Calculated properties

* CaSiS3 (space group Pm-3m): HSE06 DOS within ~0.2 eV of EF 0.310 states/eV per atom, Voigt–Reuss–Hill shear modulus 45.90 GPa, polycrystalline Young's modulus (Hill) 115.9 GPa, single-crystal elastic constant C11 135.5 GPa, single-crystal elastic constant C12 54.41 GPa, single-crystal elastic constant C44 49.86 GPa
* La3Ru2Ge3 (space group #12): HSE06 DOS within ~0.2 eV of EF 0.331 states/eV per atom